Calculations on the reaction Ti(N(CH3)2)(NH2)* + H* → Ti(NH2)* + HN(CH3)2* on N/Ti-terminated TiN(100) with optB88-vdW//rev-vdW-DF2 (remark: the same calculation in rev-vdW-DF2 missed its lab check; the saddle is only one stage's, and another may be higher; DFT didn't follow the whole path) yield an E_act vs. separately adsorbed reactants of 1.79 eV.
Calculations on the gas-phase reaction RhCp(CO)(PEt3) → RhCp(CO) + PEt3 with ωB97M-V//PBE0-D3(BJ) (remark: not checked against measurements; a ground state's spin is unsure) yield a bond dissociation enthalpy, ΔH_298 of 253.4 kJ/mol, a ΔG (298 K, 1 bar) of 195 kJ/mol, a ΔG (500 K, 1 bar) of 154 kJ/mol and a ΔG (700 K, 1 bar) of 113 kJ/mol.
Calculations on wz-GaN with Hf and compensating vacancies on 6.25% and 2.08% of the cation lattice sites, respectively (fully relaxed, single Ga₄₄Hf₃N₄₈ SQS, single domain) with HSE06 (remark: not checked against measurements) yield an elastic stiffness constant C11 of 334 GPa, an elastic stiffness constant C12 of 131 GPa, an elastic stiffness constant C13 of 99 GPa, an elastic stiffness constant C33 of 350 GPa and an elastic stiffness constant C44 of 91 GPa.
Calculations on gaseous ReI with PBE0-D3(BJ) (remark: a ground state's spin is unsure) yield a d_Re-I (central atom-ligand bond) of 2.688 Å, an IAO atomic charge at the Re center of 0.60 e and a Bader charge of the central Re atom of 0.48 e.
Calculations on substitutional Ti on the Si site (Ti(Si)) in cubic cobalt disilicide [No. 225] with RPBE (remark: not checked against measurements) yield a formation energy relative to the most stable Ti site in the extreme Co-rich limit, where a native defect has zero formation energy of 0.54 eV, a formation energy relative to the most stable Ti site in the extreme Si-rich limit, where a native defect has zero formation energy of 1.00 eV and a defect formation energy relative to the lowest-energy Ti site, with chemical potentials halfway between their extremes of 0.77 eV.
With r²SCAN+rVV10, we obtain for the reaction Mo(CO)6 → Mo(CO)5* + CO at a full inhibitor layer of benzotriazole (bound by benzotriazole + OH* → C6H4N3* + H2O; 2.1 per nm²) on a-SiO₂ with an OH site density of 4.1 sites/nm² (slab cell with a surface area of 1.45 nm²) (remark: one patch of a glass that a learned potential made; the slab has a lower form) a reacting Mo-O distance at the transition state of 2.74 Å and a reacting Mo-C distance at the transition state of 2.88 Å.
Calculations on tantalum on the ruthenium site at the prism-plane a-type edge dislocation in hexagonal ruthenium metal [No. 194] (Burgers vector b = 1/3⟨11-20⟩, dislocation line ∥ [0001], glide plane (11̄00), defect spacing along the line 8.5 Å) with PBEsol yield a dNN(Ta) in the bulk of 2.66 Å and a q_Löwdin(Ta), bulk of 0.14 e.
With LAK on r²SCAN geometries, we obtain for an In atom (bonded to 5 O; 2.97 Å from the defect) at interstitial H (charge -1; as a hydroxyl; nearest metals Zn at 2.6 Å, Ga at 2.7 Å, In at 2.7 Å, Zn at 2.8 Å and Ga at 2.8 Å) in amorphous InGaZnO₄ (a-InGaZnO₄) (remark: such values missed their lab check, which had only other elements; a learned potential made the glass; metals trap two of the electrons, and in HSE06 such forms are almost never as stable as charge +1) a ¹¹⁵In nuclear quadrupole coupling constant (C_Q) of -138 MHz.